Calculated properties

HSE06 ΔSCF on r2SCAN+rVV10 geometries gives a surface Zn atom (bonded to 3 F and O, and to O of the adsorbate; 1.3 Å below the adsorbate-free surface's top heavy atom) beside intact adsorbed acetic acid on fluorinated wurtzite-phase ZnO(10-10) carrying 11.9 F/nm² (coverage 0.75 per nm²) (remark: its lab check passed, but had no case like this; the surface is metastable, as it has a lower form; its calibration, in a metal, may not carry over) a core-level Zn 2p3/2 binding energy (from the vacuum level of the adsorbate-free surface, calibrated to one measured line) of 1028.63 eV.